Simulation summary

1. Ga2Ir2NiSiTi3 (space group Amm2, #38): DFT-r2SCAN enthalpy of formation -0.83 eV/atom
2. CrCu2Se4Sn (space group I-42m, #121): DFT-PBEsol enthalpy of formation -0.20 eV/atom
3. TiNiAl4 (space group I212121): DFT-PBEsol enthalpy of formation -0.31 eV/atom
4. LuScC3N6 (space group Cm): vdW-DF-cx (remark: doubtful: it includes the strain energy of another functional's geometry) enthalpy of formation -0.86 eV/atom